DFT-r2SCAN predicts that Ti6TaIn5 (010) (space group Cmmm) (13.1 Å slab) has a surface energy of 1.32 J/m².
DFT (LDA) gives K2NbCl6 (space group P-3m1) a V/N of 23.4 Å³ per atom.